r2SCAN+rVV10 run on Tl3(SO4)F (Fm-3m) finished: density = 7.20 g/cm³, energy above competing phases = 35 meV/atom, cohesive energy = 3.97 eV/atom
optB86b-vdW run on HSi2O3Cl (Cm) finished: exfoliation energy = 13.2 meV/Å²
a constant relaxation time in r2SCAN with spin-orbit coupling run on Na2TlBi (Fm-3m), temperature: 300 finished: Seebeck coefficient without doping at 300 K = 52 μV/K
r²SCAN run on GdBi6Te2 (P-3m1) finished: density = 8.53 g/cm³, energy above competing phases = 33 meV/atom, cohesive energy = 2.93 eV/atom, states at Fermi level = 0.30 per eV per atom
r²SCAN run on Eu3Cu2P3 (R-3m) finished: energy of formation = -1.1 eV per atom
r2SCAN+U run on MnVO3 (Cc) finished: density = 4.92 g/cm³, energy above competing phases = 63 meV/atom
HSE06 run on HfGe2O6 (P-31m) finished: calculated least direct gap = 6.02 eV
r2SCAN+U run on Mn ferrite (R3m) finished: density = 4.96 g/cm³, energy above competing phases = 30 meV/atom [observed: MnFe2O4 (Fd-3m): density 4.997 g/cm³ (single crystal, X-ray density)]
HSE06+D3 run on LiSnF3 (P63mc) finished: calculated band gap = 5.5 eV
r²SCAN run on RbTeF5 (Ima2) finished: net moment = 0.0 μB per atom
r2SCAN+rVV10 run on Pd2AgTe (Fm-3m) finished: shear modulus = 26 GPa, Young's modulus = 73 GPa
r²SCAN run on nickel monosulfide (F-43m) finished: net moment = 0.0 μB per atom
HSE06 run on RbScO2 (P63/mmc) finished: calculated least direct gap = 5.55 eV, density = 4.61 g/cm³, energy above competing phases = 15 meV/atom
r²SCAN run on RbNaCrO4 (Cc) finished: energy of formation = -2.1 eV per atom
r2SCAN with independent particles and HSE06's gap, at 589 nm run on sodium metaborate (R-3c), gap: HSE06, wavelength: 589, thickness: 500 finished: refractive index at 589 nm, if that lies below the direct gap = 1.55, birefringence at 589 nm, if that lies below the direct gap = 0.101
G0W0 with the Bethe-Salpeter equation (from r2SCAN) run on CsHBr2 (I4/mcm) finished: calculated optical gap by G0W0 and the Bethe-Salpeter equation = 6.32 eV, energy of the lowest direct exciton by G0W0 and the Bethe-Salpeter equation = 6.32 eV, calculated binding energy of the exciton that the optical gap counts = 1.04 eV